Calculated properties

Calculations on AsClNbO₅Rb(100) in No. 129 (13.4 Å film) with r2SCAN+D3(BJ)-ATM yield a specific surface energy of 0.54 J/m2.

With PET-OMat-S (machine-learned potential), we obtain for CrMoW(112̄0) in No. 156 (6.5 Å film) a specific surface energy of 3.04 J/m2.

With MS-PBEl, we obtain for GeNaSb(101̄0) in No. 186 (3.5 Å film) (remark: doubtful: it includes the strain energy of another functional's geometry) a specific surface energy of 0.38 J/m2.

Calculations on BNTi₂(100) in No. 63 (7.8 Å film) with SevenNet-l3i5 (machine-learned potential) yield a specific surface energy of 2.74 J/m2.

Calculations on CoCu(101̄1) in No. 166 (8.5 Å film) with SevenNet-l3i5 (machine-learned potential) yield a specific surface energy of 1.97 J/m2.

Calculations on Ir₃Mn(112̄0) in No. 187 (6.7 Å film) with PBEsol (remark: doubtful) yield a specific surface energy of 3.40 J/m2.

With PBEsol, we obtain for BeHgS₄Zn₂(112̄0) in No. 160 (7.5 Å film) a specific surface energy of 0.32 J/m2.

With vdW-DF2, we obtain for KPtRbTe₂(100) in No. 44 (4.0 Å film) (remark: doubtful: it includes the strain energy of another functional's geometry) a specific surface energy of 0.46 J/m2.

With BEEF-vdW, we obtain for In₃Te(001) in No. 62 (9.7 Å film) (remark: doubtful: it includes the strain energy of another functional's geometry) a specific surface energy of 0.23 J/m2.

Calculations on AuNiSn₄(010) in No. 14 (12.7 Å film) with SevenNet-l3i5 (machine-learned potential) yield a specific surface energy of 0.30 J/m2.

Calculations on CrLaSe₃(010) in No. 62 (3.9 Å film) with SOGGA (remark: doubtful: it includes the strain energy of another functional's geometry) yield a specific surface energy of 0.64 J/m2.

Calculations on SSe₄Sn₅(100) in No. 12 (12.1 Å film) with LDA (remark: doubtful: it includes the strain energy of another functional's geometry) yield a specific surface energy of 0.49 J/m2.